DFT results

crystal & symmetry & method & electron-phonon coupling λ \\
\hline
orthorhombic Li$_{5}$CuAl$_{2}$ & Pbam & linear response in r2SCAN & 0.49 \\